Crystal  Space group  Functional  Remark  Energy relative to the Ama2 phase [meV atom⁻¹]
B2 WMo  Pm-3m  DFT (LDA)  doubtful: it includes the strain energy of another functional's geometry  -104.4